Formula; Symmetry; System; Theory; Remark; Formation energy with Fermi level at valence band top (charge +2) [eV]; Formation energy with Fermi level at valence band top (charge +1) [eV]
SrV2O6; C2/m, #12; Sr_i, defect formation energy minimized over growth conditions; r²SCAN with HSE06 band edges; "further charges may be stable; The perfect crystal gains by a distortion that a defect or a carrier set off in another calculation, so it is probably unstable at 0 K, and these numbers are for the undistorted form"; -1.91; 1.15